Simulation summary

| Crystal | Symmetry | Case | Method | Remark | Surface energy [J/m²] |
|---|---|---|---|---|---|
| Ta<sub>4</sub>C<sub>5</sub>(100) slab | I4/m, tetragonal | - | r²SCAN | - | 1.77 |
| GeSi<sub>3</sub>(10-11) slab | P-3m1, trigonal | - | r2SCAN+rVV10 | may be polar | 1.42 |
| Mg2TeS | Pna21 | (100) surface | r2SCAN+rVV10 | - | 0.55 |
| Ag<sub>24</sub>Cd<sub>7</sub>O<sub>32</sub>(100) slab | I23, cubic | - | r²SCAN | - | 0.97 |
| Co<sub>19</sub>Si<sub>8</sub>B<sub>4</sub>(20-1) slab | C2, monoclinic | - | r²SCAN | - | 2.52 |
| TaNbSb(001) slab | P4/nmm, tetragonal | - | r²SCAN | - | 0.13 |
| Ti13Ni6Pt12N6 | Pm-3m | (110) surface | r²SCAN | - | 2.17 |
| K<sub>2</sub>Ba<sub>5</sub>F<sub>12</sub>(2-10) slab | P1, triclinic | - | r2SCAN+rVV10 | - | 0.37 |
| BiRhTeO<sub>6</sub>(10-13) slab | P-31c, trigonal | - | r²SCAN | may be polar | 1.10 |
| Li<sub>16</sub>Zn<sub>8</sub>Al<sub>16</sub>Se<sub>39</sub>(010) slab | P1, triclinic | - | r2SCAN+rVV10 | - | 0.64 |
| Ni<sub>2</sub>CuZn<sub>2</sub>Si(110) slab | P4/mmm, tetragonal | no spin | r²SCAN | - | 1.39 |
| Heusler Fe2TiSn | Fm-3m | (110) surface | r2SCAN+rVV10 | - | 1.91 |
| Nb6PdAu | Pm-3 | (100) surface | r²SCAN | - | 2.39 |
| CaRh<sub>2</sub>Zn<sub>3</sub>(30-31) slab | P6/mmm, hexagonal | - | GGA-PBEsol | - | 1.40 |
| Rh<sub>2</sub>TiSn(111) slab | I4/mmm, tetragonal | - | r²SCAN | - | 1.78 |
| melilite-type Sr<sub>2</sub>MgSi<sub>2</sub>O<sub>7</sub>(102) slab | - | - | r²SCAN | perhaps lowered by a distortion | 1.15 |
| SrTh<sub>3</sub>N<sub>4</sub>(0001) slab | R-3m, rhombohedral | - | r²SCAN | - | 1.09 |
| V2GaC | P63/mmc | (0001) surface | r²SCAN | - | 2.47 |
| Cs<sub>2</sub>UO<sub>4</sub>(021) slab | Pbam, orthorhombic | - | r2SCAN+rVV10 | - | 0.55 |
| Hf<sub>2</sub>GaAl(111) slab | P4/mmm, tetragonal | - | r²SCAN | - | 1.62 |
| Y<sub>9</sub>Hf<sub>10</sub>N<sub>20</sub>(010) slab | P-1, triclinic | - | r²SCAN | - | 1.64 |
| Sm4Re3Al5 | P21/m | (11-1) surface | r²SCAN | - | 1.52 |
| SmRu<sub>2</sub>Si<sub>2</sub>(113) slab | P4/nmm, tetragonal | - | r²SCAN | - | 1.80 |
| Mn<sub>4</sub>GeP(201) slab | Pnma, orthorhombic | - | r²SCAN | - | 1.52 |